Simulation summary

When the Be–Mg pair (neutral atoms, isolated) (lowest electronic state found, the interaction energy over the bare nuclei's repulsion) is calculated with scalar-relativistic r2SCAN (remark: not checked against measurements), the Coulomb screening function at an internuclear distance of 1.2 Å is 0.0203, the Coulomb screening function at an internuclear distance of 1.3 Å is 0.0171, the Coulomb screening function at an internuclear distance of 1.4 Å is 0.0145, the Coulomb screening function at an internuclear distance of 1.5 Å is 0.0122, the Coulomb screening function at an internuclear distance of 1.6 Å is 0.00967 and the Coulomb screening function at an internuclear distance of 1.8 Å is 0.00570.

When an O atom (bonded to 1 In, 1 Ga and 2 Zn; to 2 In and 1 Ga without the defect; 3.25 Å from the defect) at interstitial H (charge -1; as a hydroxyl; nearest metals Zn at 2.4 Å, Ga at 2.4 Å, Ga at 2.8 Å, Ga at 3.4 Å and Ga at 3.6 Å) in non-crystalline InGaZnO4 formed by cooling at 270 kelvin per picosecond is calculated with r2SCAN meta-GGA (remark: such values missed their lab check; a learned potential made the glass; metals trap two of the electrons, and in HSE06 such forms are almost never as stable as charge +1; includes a lasting rearrangement of the glass; the sign means little, as η is near 1), the ¹⁷O QCC (C_Q) is -4.03 MHz and the quadrupolar asymmetry is 1.

When the elementary step H2* → 2H* on Mo(110) in the presence of 2.9 (CH3)3CN* per nm² (1.75 nm² cell) is calculated with harmonic transition-state theory on r2SCAN+rVV10//rev-vdW-DF2 (remark: the same calculation in rev-vdW-DF2 missed its lab check on clean surfaces' barriers), the log10 of the reverse rate constant in s⁻¹ at 300 °C, per site at unit coverages is 2.4 and the log10 of the reactive uptake coefficient at 300 °C, excluding site blocking by the layer is 0.0.

We ran r2SCAN meta-GGA on C on Si's site next to interstitial C in 4H-SiC (space group P63mc) (4H polytype, charge +1, Cs symmetry, local vibrational mode: the highest of 7, shared by the defect's C and C) and found that its kinetic energy distribution (KED) fraction for one of the two C atoms in the defect is 0.50, its mode kinetic energy fraction on the second of the defect's two C atoms is 0.48 and its polar angle θ of the displacement relative to c (one C of the two in the defect) is 56 degrees.

We ran r2SCAN meta-GGA on an In atom (bonded to 4 O; to 6 O without the defect; 2.55 Å from the defect) at an O vacancy holding one H (charge -1; as H on metal; the missing O was bonded to 3 In and 1 Ga; nearest metals In at 1.6 Å, In at 1.7 Å, In at 2.5 Å, In at 3.3 Å and In at 3.4 Å) in non-crystalline In–Ga–Zn oxide with [In]:[Ga]:[Zn] = 4:1:1 (remark: not checked against measurements; a learned potential made the glass; it may ionize in a larger cell; metals trap two of the electrons, and in HSE06 such forms are almost never as stable as charge +1; without the cell's charged background, about 0.2 eV higher per unit of positive charge; with the core hole its sign may differ) and found that its initial-state In 1s core-level binding energy shift relative to the In average in the defect-free film is 0.09 eV and its In 1s BE shift (initial state only, same atom, defective minus pristine) is 0.17 eV.

We ran DD-PBE0 on r2SCAN+rVV10 geometries on Zr-doped rutile TiO2 (1 Zr replacing Ti in 16 formula units) (stress-free, space group Fmmm) (remark: not checked against measurements; its symmetry isn't settled) and found that its calculated band gap Eg is 3.04 eV.

We ran CCSD(T)//PBE0-D3(BJ) on the gas-phase reaction SeMePh → SeMe + Ph (remark: not checked against measurements) and found that its bond dissociation enthalpy (BDE) at 298 K is 311.6 kJ/mol.

We ran r2SCAN+rVV10 on a bilayer of WSSe (Se-W-S from the bottom) on WSSe (S-W-Se from the bottom) sliding from AbA BcB to AbA CaC stacking (sites lettered from the bottom, anions in capitals) (remark: not checked against measurements) and found that its areal sliding energy barrier is 1.397 meV Å⁻², its τ_max for interlayer sliding is 376 MPa, its monolayer (1L) 2D stiffness C11 is 145.4 N/m and its monolayer (1L) 2D stiffness C12 is 30.0 N/m.

We ran DD-r2SCAN on nickel on a lattice site in diamond cubic Si (in its lowest form at each charge) (remark: the spin is unsure) and found that its algebraically smallest eigenvalue of Pij, the elastic dipole tensor, in the -1 charge state with EF at the valence-band edge (positive if the crystal expands) is -11.6 eV, its middle principal elastic dipole moment at charge -1, Fermi level at VBM (sign convention: positive expands the crystal) is -5.4 eV and its most positive principal value of the elastic dipole tensor for charge state -1, Fermi level pinned at the VBM (positive for an expansive defect) is 2.6 eV.

When gaseous SiMeBr⁺ (doublet, cation of: bromo(methyl)silicon) is calculated with ωB97X-D3(BJ), the internuclear separation R(Si–C) is 1.848 Å, the internuclear separation R(Si–Br) is 2.117 Å and the bond angle ∠(Br–Si–C) is 119 degrees.

We ran BEEF-vdW on rev-vdW-DF2 geometries on an ordered monolayer of the thiol C6H6S (R-SH → RS* + ½ H2, R = phenyl) on (110) face of bare tungsten (4.72 molecules per nm², 2 per cell) (remark: not checked against measurements) and found that its SAM formation energy per molecule vs the unfunctionalized surface and gas-phase precursor (negative if exothermic) is -2.29 eV and its Φ_bare is 5.06 eV.

When the reaction TiCp(NH)* → Ti(Cp)* + NH* on N/Ti-terminated TiN(100) is calculated with rev-vdW-DF2 (remark: the saddle has no imaginary mode on a rigid slab), the transition-state Ti–N bond length for the bond being broken is 4.16 Å, the Bader charge on the adsorbate in the transition state (net) is -0.22 e and the ZPE(TS) − ZPE(reactant state) is -0.02 eV.

When the bimolecular gas-phase exchange GeCl4 + AlI3 → GeCl3I + AlClI2 is calculated with transition-state theory with Eckart tunneling on PW6B95-D3(BJ)//ωB97X-D3(BJ) (remark: not checked against measurements), the log10 k_HPL at 100 °C (k in cm³/molecule/s) is -18.9, the log10 k_HPL at 200 °C (k in cm³/molecule/s) is -18.1, the log10 k_HPL at 300 °C (k in cm³/molecule/s) is -17.6 and the log10 k_HPL at 400 °C (k in cm³/molecule/s) is -17.2.

We ran r2SCAN+rVV10 on the reaction C5H7O2* + H* → Hacac at a full inhibitor layer of acetylacetone (enol) (bound by Hacac + OH* → C5H7O2* + H2O; 3.0 per nm²) on hydroxylated m-ZrO2(-111), bridging OH coverage 4.5 nm⁻² (1.33 nm² cell) (remark: this method missed its lab check on layers' densities and losses; a higher saddle may lie on the way; from a constrained structure, not a true saddle) and found that its activation energy barrier is 2.89 eV.

When B at a vacancy trap on the N sublattice of TaN (tantalum nitride) (space group P-6m2) (B next to 6 Ta) is calculated with r2SCAN meta-GGA, the energy quantum of the softest of the three localised boron vibrations with the host held fixed is 85 meV, the energy quantum of the second-highest of the three localised boron vibrations with the host held fixed is 85 meV and the highest B vibrational frequency ħω in the rigid-lattice approximation is 97 meV.

When wurtzite-structure Al0.75Sc0.25N with 16.7% of its cation sites occupied by Ga (stress-free, one quasi-random Al28Sc12Ga8N48 cell) is calculated with r2SCAN+rVV10, the V per cation is 22.79 Å^3, the c/a ratio is 1.565 and the average internal parameter u is 0.3883.